Computed values

[GGA-PBEsol] Mg2PdO4 [Cmmm]: compression modulus = 117 GPa
[HSE06+D3(BJ)] trigonal TiPt4Se5Te5 [P3m1, No. 156], P incorporated on the Te sublattice (site 2 of 5), doped with 20% phosphorus (remark: doubtful: the k-mesh, or the interpolation on it, may be too coarse): net spin magnetization integrated over the cell = 0.205 μ_B, maximum spin magnetic moment on a single atom = 0.070 μ_B
[r²SCAN] VWSn [I4/mmm], Ti substituting for V, 1 in 10: length of lattice vector a = 3.195 angstrom, c lattice constant = 21.21 angstrom, average nearest-neighbor distance at the 13-coordinate dopant site = 2.918 angstrom, relative change in volume per atom = 0.625 %
[r²SCAN+rVV10] cubic YScIrNi [F-43m, No. 216], neutral Ir-on-Ni antisite defect, 32-site supercell: mean density of states in a window of roughly ±0.4 eV centred on E_F = 0.515 states/eV per atom
[optB88-vdW] tetragonal HfPd5Al [P4/mmm, No. 123], neutral Hf-on-Al antisite defect, 56 atoms per supercell, pure elements as reference (remark: doubtful: it includes the strain energy of another functional's geometry): defect formation enthalpy ΔH_f = 1.40 eV
[HSE] hexagonal TaCrB4(11-20) slab [P6/mmm, No. 191], 4.6 Å thick layer: mean density of states in a window of roughly ±0.2 eV centred on E_F = 0.244 states/eV per atom, spin polarization near the Fermi level = -10.74 %
[HISS] orthorhombic Cu2O3(010) slab [Fdd2, No. 43], 14.9 Å thick layer: electron affinity (EA) = 6.55 eV
[PBE0] trigonal AlIn2Si3C3N3 [P31m, No. 157]: atomic volume = 11.7 Å^3/atom
[SCAN+rVV10] K2AlGaSe4 [C2]: hole effective mass m_h* harmonically averaged over directions = 1.068 m_0
[LDA] hexagonal YAuSi(11-20) slab [P6_3mc, No. 186], 10.6 Å thick layer (remark: doubtful: it includes the strain energy of another functional's geometry): surface energy γ = 1.67 J m-2
[r²SCAN] Sc4Ir2PdZn [R-3m], Ga substituting for Zn, 1 in 4: length of lattice vector a = 4.603 angstrom, c lattice constant = 22.59 angstrom, average nearest-neighbor distance at the 8-coordinate dopant site = 2.841 angstrom, relative change in volume per atom = 0.222 %
[r²SCAN] bcc Sr(111) slab, 13.5 Å thick layer: work function φ = 2.48 eV [expt.: Sr (Fm-3m): work function = 2.74 eV (mean of literature values, surface cleanliness less certain)]
[LAK] theta-Al2O3 [C2/m, No. 12], Ag incorporated on the Al sublattice (6-fold site), sublattice concentration 1/12: theoretical widest gap in the density of states around E_F = 3.859 eV, theoretical energy separation between the highest filled and lowest empty states = 1.045 eV [expt.: undoped Al2O3 (θ, C2/m): band gap = 7.4 eV]
[HSE] Ti4AuC2As [P-6m2], (11-20) surface, 7.7 Å film (remark: doubtful: it includes the strain energy of another functional's geometry): surface energy γ = 2.07 J m-2
[MS1] Pt7Cu [Fm-3m], Mg substituting for Cu, 1 in 4: mean density of states in a window of roughly ±0.4 eV centred on E_F = 1.065 states/eV per atom
[HLE17] UNi4Zn [F-43m], Mg substituting for Zn, 1 in 4: mean density of states in a window of roughly ±0.4 eV centred on E_F = 1.874 states/eV per atom
[PBEsol+DMFT] tetragonal MnRh2In [P4/mmm, No. 123], at a (001) biaxial strain of -1%: largest local d moment surviving at long times in the paramagnet = 3.888 μ_B, largest instantaneous d-shell magnetic moment = 4.006 μ_B
[r²SCAN+SOC] YPd2ZnGa2 [P-3m1]: theoretical E_gap = 0.00 eV
[r²SCAN] orthorhombic Zr4C3O [Cmmm, No. 65], neutral O vacancy, 32-site supercell: mean outward relaxation of the nearest neighbours around the defect = 0.034 angstrom, maximum host-atom displacement Δr_max = 0.047 angstrom
[HISS] monoclinic Au2Ag7Ga2(010) slab [C2/m, No. 12], 8.0 Å thick layer: theoretical E_gap = 0.00 eV
[r²SCAN] AlVO4 [C2/m], (001) surface, 6.0 Å film: average nearest-neighbor distance = 1.768 angstrom, slab thickness between the outermost nuclei = 4.473 angstrom, separation of the closest pair of atoms = 1.654 angstrom
[r²SCAN+rVV10] monoclinic Mg2MnIBr5 [Cm, No. 8] (remark: doubtful): hole effective mass m_h* harmonically averaged over directions = 1.149 m_0
[GGA-PBEsol] monoclinic LaCoAs2 [C2/m, No. 12], Cu incorporated on the Co sublattice, sublattice concentration 1/8: mean density of states in a window of roughly ±0.4 eV centred on E_F = 0.697 states/eV per atom, spin polarization near the Fermi level = 4.17 %, maximum spin magnetic moment on a single atom = 0.651 μ_B
[r²SCAN] LaTaSi3 [P63/mmc], (11-20) surface, 9.3 Å film: average nearest-neighbor distance = 2.545 angstrom, slab thickness between the outermost nuclei = 8.556 angstrom, separation of the closest pair of atoms = 2.346 angstrom